Computed values

At the level of a mean-field microkinetic model on rev-vdW-DF2 (worse than guessing on published processes), thermal-mode ALD Rh on Rh(111) (precursor: RhF₆, co-reactant: Al(CH₃)₃) (doses: 10 Pa for 2 s then 100 Pa for 10 s, with 5 s purges) (remark: this model missed its lab check; no growth of Rh, with solid C favoured; that may be false, as this functional puts deposition too far uphill; the outcome rests on a by-product's vapour pressure, which is very unsure) shows a net growth per cycle of rhodium at a deposition temperature of 100 °C of 0.00 atoms/nm² and a net growth per cycle of rhodium at a deposition temperature of 400 °C of 0.00 atoms/nm².